Simulation summary

Calculations on Sc3NiZn2 (P4/mmm) with hybrid DFT (HSE06) yield a density of states within about 0.2 eV of the Fermi energy of 0.534 states/eV per atom.
With hybrid DFT (HSE06), we obtain for the (101) surface of Ba2Ag (I4/mmm) (11.7 Å film) a density of states within about 0.2 eV of the Fermi energy of 0.974 states/eV per atom.
Calculations on the Mg6Pd5Sn(001) surface (Immm) (13.3 Å slab) with hybrid DFT (HSE06) (remark: doubtful) yield a density of states within about 0.2 eV of the Fermi energy of 0.300 states/eV per atom.
Calculations on the LaPdGeP(100) surface (P4/nmm) (10.4 Å slab) with vdW-DF-cx yield a density of states within about 0.2 eV of the Fermi energy of 0.578 states/eV per atom.
With hybrid DFT (HSE06), we obtain for the (010) surface of FeCo6Ga3 (P21/m) (6.0 Å film) a density of states within about 0.2 eV of the Fermi energy of 0.174 states/eV per atom, an electron spin polarization in an energy window around EF of 52.08 % and a largest local magnetic moment (spin contribution) of 3.367 Bohr magnetons.
With DFT (r2SCAN), we obtain for the titanium monoboride(110) surface (Pnma) (4.1 Å slab) a density of states within about 0.2 eV of the Fermi energy of 0.675 states/eV per atom.
With DFT (r2SCAN), we obtain for the MoAlN2(11-20) surface (P3m1) (9.0 Å slab) a density of states within about 0.2 eV of the Fermi energy of 0.293 states/eV per atom.
Calculations on the TaSn(001) surface (P213) (5.4 Å slab) with hybrid DFT (HSE06) yield a density of states within about 0.2 eV of the Fermi energy of 0.513 states/eV per atom.